First-principles data

crystal, space group, system, functional, remark, result
trigonal ordered Sn0.5Ge0.5Sb, No. 164, -, DFT (r2SCAN), doubtful: it includes the strain energy of another functional's geometry, ΔE_mix vs. P63/mmc GeSb and P63/mmc SnSb 10.51 meV/atom
orthorhombic NbHf4C3N2(010) surface, No. 44, d_slab = 4.5 Å, DFT (r2SCAN), -, average nearest-neighbor distance 2.180 Å; distance between the top and bottom atomic planes of the slab 2.587 Å; minimum atomic pair distance r_min 2.128 Å
orthorhombic HgCd2SSe2, No. 44, -, DFT-PBEsol, -, ΔEf -0.5 eV atom⁻¹
CdHgZnTe3, Imm2, "(010) surface, 4.5 Å film", GLLB-SC, -, calculated lowest direct bandgap 2.593 eV
monoclinic ordered Si0.75Ge0.25, No. 9, -, GFN1-xTB (tight binding), -, calculated band gap 0.0 eV
orthorhombic Pd2Ag3LiH4(010) surface, No. 38, d_slab = 9.2 Å, DFT-PBE, -, calculated band gap 0.0 eV
tetragonal Zn2MgSiO5, No. 129, -, DFT-PBE, -, calculated band gap 1.9 eV
FeSi-type ZrSb(001) surface, -, d_slab = 11.2 Å, DFT-PBEsol, -, DOS within ~0.4 eV of EF 0.596 states/eV per atom